Computed values

HSE06 on r²SCAN geometries run on InGaZnO4 (amorphous, quench rate = 270 K/ps), O atom (bonded to 2 In and 1 Ga; 2.80 Å from the defect) at an O vacancy holding one H (charge +1; as H on metal; the missing O was bonded to 2 In and 1 Ga; nearest metals Ga at 1.9 Å, In at 2.1 Å, In at 2.5 Å, Ga at 3.5 Å and In at 3.5 Å) (remark: such values missed their lab check; a learned potential made the glass) finished: ¹⁷O quadrupole coupling C_Q (eQV_zz/h) = 3.04 MHz